## tetragonal MgF2, Fe_Mg
r2SCAN with HSE06 band edges results
remark: less sure for a partly filled d or f shell; a charge may not be stable; an unsure finite-size correction; the carriers may be the host's own; the host's gap may be too narrow; this method missed its lab check
(2+/+) defect level above the top of the valence band: 0.00 eV
(2+/+) defect level below the bottom of the conduction band: 9.46 eV

## ordered Hf0.5Zr0.5O2 [Pc], Cu_Hf, chemically ordered alloy, most stable configuration at every charge state
DD-r2SCAN results
remark: not checked against measurements
(-/2-) defect level above the top of the valence band: 1.88 eV
shift per unit pressure of the (-1/-2) defect level measured from the valence band edge, ET − EV: 18 meV/GPa
pressure coefficient of the depth of the (-1/-2) charge transition level below the conduction band edge: -4 meV/GPa

## cristobalite-like GeSe2 [I-42d], Sb_Ge
DD-RSH-CAM results
remark: a charge may not be stable; this method missed its lab check
(+/0) defect level above the top of the valence band: 1.43 eV
(+/0) defect level below the bottom of the conduction band: 1.44 eV
(0/-) defect level above the top of the valence band: 1.45 eV
(0/-) defect level below the bottom of the conduction band: 1.42 eV

## β-Ga2O3 [C2/m], C_O, O sublattice position coordinated by 3 Ga atoms, mean separation 1.87 Å, total spin magnetization 1 μB (charge state +5), 0 μB (charge state +4)
HISS results
remark: it has rearranged away from the named sites; the same atoms are lower as another defect; an unsure charge correction; this method missed its lab check
(5+/4+) defect level above the top of the valence band: 1.23 eV
(5+/4+) defect level below the bottom of the conduction band: 4.16 eV

## α-CaF2, Sc_Ca
DD-RSH-CAM results
remark: less sure for a partly filled d or f shell; the host's gap may be too wide; this method missed its lab check
(+/0) defect level above the top of the valence band: 10.41 eV
(+/0) defect level below the bottom of the conduction band: 2.93 eV
(0/2-) defect level above the top of the valence band: 12.38 eV
(0/2-) defect level below the bottom of the conduction band: 0.97 eV
(2-/3-) defect level above the top of the valence band: 12.81 eV
(2-/3-) defect level below the bottom of the conduction band: 0.53 eV

## isolated bismuth adatom on an unsupported 2H-WSe2 monolayer
r2SCAN+rVV10 + spin-orbit coupling results
remark: such values missed their lab check
(0/-) defect level above the top of the valence band: 1.78 eV
(0/-) defect level below the bottom of the conduction band: -0.36 eV
ε(0/-1) vs. vacuum: -3.31 eV

## β-Si3N4 [P63/m], Nb_Si, overall spin moment 0 μB when the defect charge is +1, 1 μB when it is 0
HSE06 results
(+/0) defect level above the top of the valence band: 2.55 eV
(+/0) defect level below the bottom of the conduction band: 3.21 eV

## substitutional Sb on the Sn site in a freestanding puckered SnS monolayer
dielectric-dependent range-separated hybrid r2SCAN results
remark: one charge is never the lowest in HSE06 (negative U); such values missed their lab check
(+/0) defect level above the top of the valence band: 1.99 eV
(+/0) defect level below the bottom of the conduction band: 1.09 eV
ε(+1/0) vs. vacuum: -3.68 eV
(0/-) defect level above the top of the valence band: 1.87 eV
(0/-) defect level below the bottom of the conduction band: 1.22 eV
ε(0/-1) vs. vacuum: -3.80 eV